{"formula": "BaSrAgB2S6", "sg": "Cm", "xc": "DFT (r2SCAN)", "remark": "doubtful: the cell and its end members may not have kept one structure", "enthalpy of mixing ΔH_mix from the C2/m end members Ba2AgB2S6 and Sr2AgB2S6 [meV per atom]": 2.280}